First-principles data

Calculations on KIO4 [I41/a] with HSE06 (on a learned potential's structures, which DFT didn't relax again where its forces were small, with any size correction from that potential's own relaxations, and in HSE06's lattice) yield a HSE06 hydrogen interstitial migration energy for three-dimensional diffusion of 0.431 eV.